Computed values

- hexagonal 4H-SiC(11-20), initially bare, with H adsorbed at 1.9 per nm², reaction 1/2 H2(g) → H(surface), 1.07 nm² cell: RPBE//r2SCAN+rVV10 (remark: r2SCAN+rVV10 missed its lab check on metals) mean reaction energy between zero coverage and this coverage -1.09 eV
- α-quartz SiO2(10-10) with 7.6 vicinal silanols per nm², after adsorbing 6.1 HCl per nm², reaction HCl(g) → HCl(surface, split or whole), 1.31 nm² cell: (RPA+rSE)@PBEsol//r2SCAN+rVV10 (remark: not checked against measurements) mean reaction energy between zero coverage and this coverage -0.31 eV
- Cl-for-OH exchanged Si(111) (2.6 per nm²) starting from one OH on every top Si, reaction OH(surface) + HCl(g) → Cl(surface) + H2O(g), 1.15 nm² cell: RPBE//r2SCAN+rVV10 (remark: r2SCAN+rVV10 missed its lab check on metals) mean reaction energy between zero coverage and this coverage -0.14 eV, average reaction energy from 0.9 per nm² to this coverage -0.13 eV
- rearranged form of amorphous Si3N4 with F and NH, after replacing 5.2 N per nm² by 3 F each, reaction N(surface) + 3 HF(g) → 3 F(surface) + NH3(g), 1.16 nm² cell: RPBE//r2SCAN+rVV10 (remark: not checked against measurements; a rebuilt layer, which a real surface needn't reach; its edge-sharing tetrahedra may be unusually reactive; one patch of a glass that a learned potential made) mean reaction energy between zero coverage and this coverage -3.08 eV, average reaction energy from 3.4 per nm² to this coverage -2.81 eV
- hydroxylated α-Al2O3(1-102), with 4.1 terminal OH and 4.1 bridging OH per nm², after adsorbing 1.6 HF per nm², reaction HF(g) → HF(surface, split or whole), 1.22 nm² cell: HSE06//r2SCAN+rVV10 (remark: not checked against measurements; the starting surface has a lower form) mean reaction energy between zero coverage and this coverage -2.29 eV, average reaction energy from 0.8 per nm² to this coverage -2.29 eV
- O-exchanged, initially bare ZrN(100) (1.2 N nm⁻² replaced), reaction N(surface) + H2O(g) + 1/2 H2(g) → O(surface) + NH3(g), 0.84 nm² cell: RPBE//r2SCAN+rVV10 (remark: not checked against measurements) mean reaction energy between zero coverage and this coverage -0.32 eV
- (2×1)-reconstructed Ge(100) carrying one H on every dimer atom and 2.3 adsorbed HF/nm², reaction HF(g) → HF(surface, split or whole), 1.28 nm² cell: r2SCAN+rVV10 (remark: this method missed its lab check on metals; a rebuilt layer, which a real surface needn't reach) mean reaction energy between zero coverage and this coverage -0.52 eV, average reaction energy from 1.6 per nm² to this coverage -0.46 eV
- initially clean Ag(111) after adsorption of 1.2 H atoms per nm², reaction 1/2 H2(g) → H(surface), 0.86 nm² cell: rev-vdW-DF2//r2SCAN+rVV10 (remark: r2SCAN+rVV10 missed its lab check) mean reaction energy between zero coverage and this coverage 0.22 eV
- reconstructed hydroxylated tetragonal SrTiO₃(001), SrO-terminated, with OH bridging two Sr and lattice OH, after replacing 3.3 OH per nm² by F, reaction OH(surface) + 1/2 F2(g) → F(surface) + 1/2 O2(g) + 1/2 H2(g), 1.21 nm² cell: RPBE//r2SCAN+rVV10 (remark: not checked against measurements) mean reaction energy between zero coverage and this coverage -1.14 eV
- F/H-terminated GaN(10-10) (F on every top Ga, H on every top N) with 8.1 HF nm⁻² adsorbed, reaction HF(g) → HF(surface, split or whole), 0.99 nm² cell: r2SCAN+rVV10 (remark: not checked against measurements; a rebuilt layer, which a real surface needn't reach) mean reaction energy between zero coverage and this coverage -0.87 eV, average reaction energy from 6.1 per nm² to this coverage -0.90 eV
- initially clean monoclinic WO₃(001) with 3.7 O per nm² each replaced by 2 Cl, reaction O(surface) + Cl2(g) → 2 Cl(surface) + 1/2 O2(g), 1.08 nm² cell: RPBE//r2SCAN+rVV10 (remark: not checked against measurements) mean reaction energy between zero coverage and this coverage 0.87 eV
- rearranged bare monoclinic ZrO₂(001) after replacement of 5.6 O/nm² with 2 Br each, reaction O(surface) + Br2(g) → 2 Br(surface) + 1/2 O2(g), 1.07 nm² cell: rev-vdW-DF2//r2SCAN+rVV10 (remark: not checked against measurements; a rebuilt layer, which a real surface needn't reach) mean reaction energy between zero coverage and this coverage 0.45 eV
- diamond(100)-(2×1), with one H on each dimer atom, after replacing 7.9 H per nm² by F, reaction H(surface) + 1/2 F2(g) → F(surface) + 1/2 H2(g), 1.01 nm² cell: rev-vdW-DF2//r2SCAN+rVV10 (remark: r2SCAN+rVV10 missed its lab check on metals) mean reaction energy between zero coverage and this coverage -2.00 eV
- initially clean Ru(0001) after adsorption of 5.3 F atoms per nm², reaction HF(g) → F(surface) + 1/2 H2(g), 0.76 nm² cell: RPBE//r2SCAN+rVV10 (remark: r2SCAN+rVV10 missed its lab check) mean reaction energy between zero coverage and this coverage -0.03 eV
- initially clean Mo(211) after adsorption of 12.4 S atoms per nm², reaction 1/2 S2(g) → S(surface), 0.97 nm² cell: RPBE//r2SCAN+rVV10 (remark: r2SCAN+rVV10 missed its lab check; a rebuilt layer, which a real surface needn't reach; r2SCAN+rVV10's magnetism here may be an artefact) mean reaction energy between zero coverage and this coverage -2.27 eV, average reaction energy from 8.3 per nm² to this coverage -1.21 eV
- initially bare InP(110), after adsorbing 2.7 N per nm², reaction N(g) → N(surface), 1.47 nm² cell: RPBE//r2SCAN+rVV10 (remark: r2SCAN+rVV10 missed its lab check on metals; a rebuilt layer, which a real surface needn't reach) mean reaction energy between zero coverage and this coverage -4.58 eV